second intermediate in the aqueous cleavage of the Si-O bond of Si(OH)3-OSi(OH)F2 (a cluster model of SiO2) by acid hydrolysis with H3O⁺, 3 further explicit waters, etchant at 1 mol/L, associative path; at this point: adduct; ωB97M-V/SMD//B3LYP-D4; Si-O Wiberg bond order (bond to the leaving group): 0.33; charge of the central Si in Knizia's intrinsic atomic orbital scheme: 1.91 e; IAO-derived partial atomic charge on the O being displaced: -0.87 e
cubic yttrium oxide (space group Ia-3), point defect Vac_O, most stable geometry for each charge state; HSE06 hybrid DFT (remark: not checked against measurements); lowest eigenvalue of the elastic dipole tensor in charge state 0 (positive for lattice expansion): 0.5 eV; middle principal value of the elastic dipole tensor P_ij at q = 0 (positive = expands the crystal): 1.5 eV; maximum eigenvalue of the elastic dipole tensor P_ij for q = 0 (positive = expansive): 2.0 eV
acid hydrolysis of the Si–N bond in the silicon nitride cluster model Si(NHSiH3)2(OH)-NHSiH3 by H3O⁺ in aqueous solution, plus 3 explicit H2O, etchant conc. 1 M, proceeding associatively; ωB97M-V/C-PCM//B3LYP-D4 (remark: this method missed its lab check; ωB97M-V's Si-N barriers are far below those from measured etch rates); ΔG‡ at 25 °C (maximum rise in G from the reactants or any prior minimum): 42.9 kJ mol⁻¹; log10 of the Eyring rate constant per bond (s⁻¹) at 25 °C and 1 M etchant: 5.3
amorphous HfO2 on amorphous Al2O3, O atom (bonded to 4 Hf at 2.11 to 2.53 Å; 4.5 Å from the defect's centre; 3.4 Å into the amorphous HfO2 from the interface) at an O vacancy (charge +2; 4.1 Å into the amorphous HfO2 from the interface) in a stack; r²SCAN ΔSCF on HSE06 geometries (remark: atoms' shifts narrowly missed their lab check; one small model of the interface); O 1s core-electron binding energy shift (ΔCEBE), zeroed at the interior average of the amorphous HfO2 film without the defect: 0.01 eV
cubic aluminum (Al) (space group Fm-3m), freestanding 1.51-nm-diameter nanowire oriented along the [100] direction, 45 atoms per unit cell, T = 300 K, transport along the wire axis, projected onto atomic spheres; r2SCAN meta-GGA; ballistic conductance fraction at undercoordinated sites: 57.0 %
clean tungsten (110) versus OH-terminated amorphous SiO2 (4.1 OH/nm²), initial uptake of HfCl4 after the inhibitor butanoic acid (100 Pa; a layer with a one-molecule gap in each cell wherever it stays), at 10 Pa precursor; transition-state theory on optB88-vdW//r²SCAN+rVV10 (no better than guessing on published processes) (remark: r2SCAN+rVV10 missed its lab check on sticking probabilities; first steps on ideal surfaces, not a film's selectivity; one patch of a glass that a learned potential made; the slab has a lower form; this approach missed its lab check on selectivity; uptake on SiO2 is rough; uptake on W(110) is rough); log10 of the uptake rate ratio of W(110) to SiO2 at 150 °C: 0.0; log10 of the uptake rate ratio of W(110) to SiO2 at 250 °C: 0.0; log10 of the uptake rate ratio of W(110) to SiO2 at 350 °C: -0.5
amorphous In-Ga oxide (In:Ga = 1:1), Ga atom (with a share of the trapped electrons; neighbours O at 1.86, 1.88 and 1.97 Å; nearest metal Ga at 2.58 Å; 1.53 Å from the defect) at an O vacancy (charge 0; the missing O was bonded to 1 In and 2 Ga; nearest metals Ga at 1.5 Å, Ga at 1.6 Å, In at 2.3 Å, In at 3.5 Å and Ga at 3.6 Å); HSE06 on r²SCAN geometries (remark: such values missed their lab check; a learned potential made the glass; includes a lasting rearrangement of the glass); quadrupole interaction constant C_Q of the ⁷¹Ga nucleus: 24.8 MHz; asymmetry η_Q of the quadrupole coupling tensor: 0.41
an isolated pair of neutral He and Be atoms, lowest electronic state found, head-on collision, by centre-of-mass energy; scalar-relativistic ωB97M-V (remark: not checked against measurements); distance of closest approach r_0 at E = 1000 eV: 0.0790 Å
bare m-ZrO2(-111) surface, ordered monolayer of the sulfonic acid C12H26O3S (R-SO3H → RSO3* + H*, R = dodecyl, H* on a surface anion); rev-vdW-DF2 (remark: not checked against measurements; a small difference, which magnifies errors); incremental reaction energy per added molecule (2.25 → 4.51 nm⁻², negative if exothermic): -2.3 eV
amorphous phase of In-Ga-Zn-O with 1:1:4 cation stoichiometry, O atom (bonded to 1 In and 3 Zn; 3.50 Å from the defect) at an O vacancy holding two H (charge +2; as one H on metal and a hydroxyl; the missing O was bonded to 2 Ga and 1 Zn; nearest metals Ga at 1.8 Å, Zn at 1.9 Å, Ga at 2.0 Å, Ga at 3.2 Å and Ga at 3.4 Å); r2SCAN meta-GGA (remark: such values missed their lab check; a learned potential made the glass); ¹⁷O quadrupolar coupling constant C_Q: 3.52 MHz; asymmetry η_Q of the quadrupole coupling tensor: 0.07
the gas-phase dissociative electron attachment e⁻ + PMe2(NHMe) → PMe2⁻ + NHMe; CCSD(T)//ωB97X-D3(BJ) (remark: not checked against measurements); thermochemical threshold at 0 K: 2.59 eV
interstitial O atom in the vicinity of the a-Al2O3/a-InGa3Zn2O8 interface, 6.4 Å into the amorphous InGa3Zn2O8 from interface 2, bonded to 1 O at charge +2, bonded to 1 Ga + 2 In + 1 Zn at charge -2; HSE06 hybrid DFT (remark: one site in one model); total spin moment in charge state +2: 2 μB; shortest interatomic distance from the O atom to a bonded neighbor, O, charge state +2: 1.198 Å; IAO charge on the oxygen atom (q = +2): 0.08 e; Hirshfeld spin population of the most spin-polarized atom, O, charge state +2: 0.99 μB